[ωB97X-D3(BJ)] gaseous TeH(OSiMe3), name: hydrido(trimethylsiloxo)tellurium: zero-point vibrational energy (ZPVE) = 3.335 eV
[ωB97X-D3(BJ)] gaseous NiO2, name: nickel dioxide (remark: a ground state's spin is unsure): zero-point vibrational energy (ZPVE) = 0.098 eV
[ωB97X-D3(BJ)] gaseous GeO2⁺, doublet, cation of: germanium dioxide: zero-point vibrational energy (ZPVE) = 0.134 eV
[ωB97X-D3(BJ)] gaseous (CF3)2CHOH⁻, doublet, rearranged, anion of: hexafluoroisopropanol: zero-point vibrational energy (ZPVE) = 1.517 eV
[ωB97X-D3(BJ)] gaseous TiF(OH)3, name: fluorotrihydroxotitanium: zero-point vibrational energy (ZPVE) = 1.115 eV, min. harmonic vib. freq. = 172 cm-1, maximum harmonic wavenumber ν̃_max = 3942 cm-1
[ωB97X-D3(BJ)] gaseous Zn(NMe2)2⁻, doublet, anion of: bis(dimethylamido)zinc (remark: the ion is at best metastable): zero-point vibrational energy (ZPVE) = 4.355 eV
[ωB97X-D3(BJ)] gaseous dmap, name: 1-dimethylamino-2-propoxyl radical: zero-point vibrational energy (ZPVE) = 4.612 eV
[ωB97X-D3(BJ)] gaseous Se(OH)(OMe)⁺, doublet, cation of: hydroxo(methoxo)selenium: zero-point vibrational energy (ZPVE) = 1.520 eV, min. harmonic vib. freq. = 66 cm-1, maximum harmonic wavenumber ν̃_max = 3743 cm-1